{"compound": "dissociation of adsorbed SiF2 into SiF* and F* on Si-terminated Mo3Si(110)", "method": "r²SCAN+rVV10//rev-vdW-DF2", "remark": "the same calculation in rev-vdW-DF2 missed its lab check", "transition-state energy relative to the adsorbed reactant [eV]": 0.65, "ETS − E(gas-phase reactant) [eV]": -1.66}
{"compound": "dissociation of adsorbed (CH3)3CN into adsorbed CH3C(CH2)(CH3)N and H on W(110)", "method": "rev-vdW-DF2", "remark": "this method missed its lab check", "transition-state energy relative to the adsorbed reactant [eV]": 0.85}
{"compound": "dissociation of adsorbed CH3CNH into adsorbed CH2CNH and H on Rh(111)", "method": "r²SCAN+rVV10//rev-vdW-DF2", "remark": "the same calculation in rev-vdW-DF2 missed its lab check; the slab's lower magnetic state isn't used", "transition-state energy relative to the adsorbed reactant [eV]": 0.78}
{"compound": "reaction Ni(EtCp)* → Ni* + (EtCp)* on Ni/Si-terminated NiSi(111)", "method": "RPBE//rev-vdW-DF2", "remark": "the saddle has no imaginary mode on a rigid slab; DFT didn't follow the whole path", "transition-state energy relative to the adsorbed reactant [eV]": 1.17}
{"compound": "dissociation of adsorbed Al(CH3)F into adsorbed Al(CH3) and F on Ru(0001)", "method": "rev-vdW-DF2", "remark": "this method missed its lab check", "transition-state energy relative to the adsorbed reactant [eV]": 1.05}
{"compound": "COH* → OH* + C* step on the tetragonal MoSi2(112) surface with Si termination", "method": "optB88-vdW//rev-vdW-DF2", "remark": "the same calculation in rev-vdW-DF2 missed its lab check", "transition-state energy relative to the adsorbed reactant [eV]": 1.02}
{"compound": "dissociation of adsorbed CHNH2 into adsorbed CNH2 and H on the Al/Rh-terminated RhAl(110) surface", "method": "RPBE//rev-vdW-DF2", "transition-state energy relative to the adsorbed reactant [eV]": 0.76}
{"compound": "the reaction cyclo[C(CCH)CHCHCHCH]* → cyclo[C(CCH)CCHCHCH]* + H* on Al/Co-terminated CoAl(110)", "method": "rev-vdW-DF2", "remark": "this method missed its lab check", "transition-state energy relative to the adsorbed reactant [eV]": 0.67}